First-principles data

Task: estimate the SG4 result for MgGaInSe2STe (space group P1).
Answer: hole mass (harmonic mean over directions) 0.326 m_e

Task: estimate the LAK result for Hf2PtS2Se4 (space group Cm) (+2% uniaxial strain along [001]) (remark: doubtful).
Answer: hole mass (harmonic mean over directions) 0.453 m_e

Task: estimate the DFT-PBEsol result for Sr2Ca4SeTe5 (space group C2/m) (+2% uniaxial strain along [010], other dimensions held).
Answer: hole mass (harmonic mean over directions) 0.337 m_e, energy relative to the unstrained cell 2.617 meV/atom and uniaxial stress, positive in tension 1.351 GPa

Task: estimate the DFT-PBEsol result for the niobium molybdenum oxide Nb2MoO8 (space group Cmm2) (at 7.5 GPa).
Answer: hole mass (harmonic mean over directions) 2.244 m_e

Task: estimate the DFT-PBEsol result for zinc-blende beryllium telluride (+1.6% biaxial strain in the (111) plane, other dimensions held).
Answer: hole mass (harmonic mean over directions) 0.289 m_e, energy relative to the unstrained cell 5.223 meV/atom and mean in-plane stress, positive in tension 2.294 GPa

Task: estimate the DFT-r2SCAN result for WInO4 (space group P-3m1) (-3% biaxial strain in the (10-10) plane, other dimensions held) (remark: doubtful).
Answer: hole mass (harmonic mean over directions) 4.528 m_e

Task: estimate the r2SCAN+D3(BJ) result for ScPS4 (space group P-1) (-1.5% biaxial strain in the (001) plane).
Answer: hole mass (harmonic mean over directions) 1.216 m_e, energy relative to the unstrained cell 2.865 meV/atom and mean in-plane stress, positive in tension -1.354 GPa

Q: What does DFT-PBEsol give for Rb2PbF2I4 (space group I4/mmm) (on the lattice of Cs2PbF2I4) (remark: doubtful: the gap is so narrow that the bands may be inverted)?
A: The hole mass (harmonic mean over directions) is 0.761 m_e.

Q: What does mBJ give for Mg3Zn2CdS3Se3 (space group Cm)?
A: The hole mass (harmonic mean over directions) is 0.688 m_e.

Q: What does rSCAN give for ordered Ga0.5Al2.5P2N (space group Cm)?
A: The hole mass (harmonic mean over directions) is 0.631 m_e.

Task: estimate the LMBJ result for the sodium zinc tin selenide Na2ZnSnSe4 (space group I-42m) (at 2 GPa).
Answer: hole mass (harmonic mean over directions) 0.734 m_e

Q: What does DFT-r2SCAN give for Pb2CdZnSe4 (space group Pm)?
A: The hole mass (harmonic mean over directions) is 0.627 m_e.

Task: estimate the DFT-r2SCAN result for copper(I) dicyanamide (space group Pnma) (+2% biaxial strain in the (001) plane, other dimensions held) (remark: doubtful).
Answer: hole mass (harmonic mean over directions) 1.125 m_e

Q: What does LAK give for intermetallic CsMg4Bi3 (space group P4/mmm)?
A: The hole mass (harmonic mean over directions) is 0.214 m_e.

Task: estimate the DFT-PBEsol result for the gallium aluminum nitride GaAl2N3 (space group Amm2).
Answer: hole mass (harmonic mean over directions) 0.487 m_e

Q: What does vdW-DF-C09 give for Na2MnF6 (space group P-31m) (remark: doubtful)?
A: The hole mass (harmonic mean over directions) is 6.438 m_e.

Q: What does DFT (LDA) give for carbon dioxide (space group P42/mnm) (at 4 GPa) (remark: doubtful)?
A: The hole mass (harmonic mean over directions) is 1.975 m_e.

Task: estimate the GLLB-SC result for orthorhombic zinc tin nitride (space group Pna21).
Answer: hole mass (harmonic mean over directions) 0.257 m_e

Task: estimate the DFT-r2SCAN result for the cesium yttrium cadmium chloride CsYCdCl6 (space group P312) (remark: doubtful).
Answer: hole mass (harmonic mean over directions) 7.634 m_e

Q: What does DFT-PBEsol give for Cs2La2OSe3 (space group P3m1)?
A: The hole mass (harmonic mean over directions) is 1.008 m_e.

Task: estimate the DFT-PBEsol result for MgHCl (space group P63/mmc) (+1.5% biaxial strain in the (11-20) plane).
Answer: hole mass (harmonic mean over directions) 0.781 m_e, energy relative to the unstrained cell 1.050 meV/atom and mean in-plane stress, positive in tension 0.751 GPa

Q: What does DFT-r2SCAN give for SrLaAgS2Se (space group Cmcm)?
A: The hole mass (harmonic mean over directions) is 0.757 m_e.

Q: What does DFT-r2SCAN give for KVCl6 (space group F-43m) (+2% uniaxial strain along [111]) (remark: doubtful)?
A: The hole mass (harmonic mean over directions) is 1.648 m_e.

Task: estimate the AM05 result for SnGeO3 (space group Cmcm) (remark: doubtful).
Answer: hole mass (harmonic mean over directions) 0.629 m_e